Calculated properties

Compound & Space group & Theory & Result \\
\hline
orthorhombic ScWMn & Imma & r²SCAN & 3d-projected electron count per Sc site in the occupied bands 1.8; barycentre of the filled part of the Sc 3d band referenced to the Fermi energy -1.47 eV; 5d-projected electron count per W site in the occupied bands 5.3; barycentre of the filled part of the W 5d band referenced to the Fermi energy -2.08 eV; 3d-projected electron count per Mn site in the occupied bands 5.8; barycentre of the filled part of the Mn 3d band referenced to the Fermi energy -2.00 eV \\
tetragonal LaScAl & P4/nmm & r²SCAN & 3p-projected electron count per Al site in the occupied bands 2.2; barycentre of the filled part of the Al 3p band referenced to the Fermi energy -1.89 eV \\
Sc4Pd2Cu3 & C2/m & r²SCAN & 3d-projected electron count per Sc site in the occupied bands 1.9; barycentre of the filled part of the Sc 3d band referenced to the Fermi energy -2.16 eV; 4d-projected electron count per Pd site in the occupied bands 9.3; barycentre of the filled part of the Pd 4d band referenced to the Fermi energy -3.68 eV; 3d-projected electron count per Cu site in the occupied bands 9.7; barycentre of the filled part of the Cu 3d band referenced to the Fermi energy -3.29 eV \\
CaMn(HAsO4)2·2H2O & P-1 & r2SCAN+U+rVV10 & 3d-projected electron count per Mn site in the occupied bands 5.2; barycentre of the filled part of the Mn 3d band referenced to the valence band edge E$_v$ -1.97 eV; 1s-projected electron count per H site in the occupied bands 0.3; barycentre of the filled part of the H 1s band referenced to the valence band edge E$_v$ -7.97 eV; 4s-projected electron count per As site in the occupied bands 0.5; barycentre of the filled part of the As 4s band referenced to the valence band edge E$_v$ -9.91 eV \\